Simulation summary

A C atom (in C16H41HfN4; bonded to 2 H, N and C; C-N 1.47 Å, C-C 1.53 Å) of reacted Hf(NEt2)4 (turned into C16H41HfN4 (with H from the slab, on O)) on amorphous Al<sub>2</sub>O<sub>3</sub> bearing 7.2 OH groups per square nanometer (0.45 nm⁻² coverage) was studied in r2SCAN ΔSCF on r2SCAN+rVV10 geometries (remark: not checked against measurements; one small patch, and a learned potential made the glass; the surface is metastable, as it has a lower form; other products may be lower), where its core-level C 1s binding-energy shift (relative to C bonded to 2 H, N and C in gaseous Hf(NEt2)4, a mean over 8 such atoms) equals -0.59 eV, its initial-state part of the C 1s shift (relative to C bonded to 2 H, N and C in gaseous Hf(NEt2)4, a mean over 8 such atoms) equals -0.12 eV and its final-state (screening) part of the C 1s shift (relative to C bonded to 2 H, N and C in gaseous Hf(NEt2)4, a mean over 8 such atoms) equals -0.47 eV.